First-principles data

Compound, System, Functional, Result
non-polar orthorhombic (Pbcn) Hf0.5Zr0.5O2 with Sc on 3.12% of the cation sites and H on 1.56% of the anion sites, "stress-free, one quasi-random Zr16Hf15ScO63H cell", r2SCAN+rVV10, effective coordination number of O 2.9; mean bond length of O 2.086 Å; effective coordination number of H 3.0; mean bond length of H 2.187 Å
"h-BN-like Zn₀.₆₇Mg₀.₃₃O with 12.5% La and 6.25% compensating vacancies on the cation sublattice, constrained to be planar", "0 GPa, Zn₂₃Mg₁₆La₆O₄₈ quasirandom supercell, single configuration", r2SCAN+rVV10, effective coordination number of O 3.8; mean bond length of O 2.045 Å
antipolar orthorhombic (Pbca) Hf0.5Zr0.5O2 with Sr on 3.12% of the cation sites and compensating vacancies on 1.56% of the O sites, "clamped to the polar phase's (001) plane at +3% biaxial strain, in its own lowest orientation, one quasi-random Zr16Hf15SrO63 cell", r2SCAN+rVV10, effective coordination number of O 3.3; mean bond length of O 2.154 Å
polar orthorhombic Hf₀.₅Zr₀.₅O₂ (space group 29) with cation-site La at 12.5% and compensating O vacancies on 3.12% of the O sublattice, "coherent with the (001) plane of the polar phase at 0% biaxial strain, in its own most stable orientation, one SQS supercell (Hf₁₄Zr₁₄La₄O₆₂)", r2SCAN+rVV10, effective coordination number of O 3.2; mean bond length of O 2.145 Å
"gallium and vanadium co-doped HfO₂, monoclinic P21/c polymorph, 9.38% and 9.38% of cation sites respectively", "0 GPa, Hf₂₆Ga₃V₃O₆₄ quasirandom supercell, single configuration", r2SCAN+rVV10, effective coordination number of O 3.0; mean bond length of O 2.049 Å
wurtzite ZnO with Na on 25% of the cation sites and Al on 25% of the cation sites, "stress-free, one quasi-random Zn24Na12Al12O48 cell", r2SCAN+rVV10, effective coordination number of O 3.0; mean bond length of O 1.892 Å
"Li-In codoped zincblende ZnO with 16.7% and 16.7% of the cations replaced, respectively", "0 GPa, Zn₃₂Li₈In₈O₄₈ quasirandom supercell, single configuration", r2SCAN+rVV10, effective coordination number of O 4.0; mean bond length of O 1.985 Å
antipolar orthorhombic Hf₀.₅Zr₀.₅O₂ (space group Pbca) in which lanthanum substitutes for 6.25% of the cations and chlorine for 3.12% of the anions, "0 GPa, Hf₁₅Zr₁₅La₂O₆₂Cl₂ quasirandom supercell, single configuration", r2SCAN+rVV10, effective coordination number of O 3.4; mean bond length of O 2.150 Å; effective coordination number of Cl 3.3; mean bond length of Cl 2.550 Å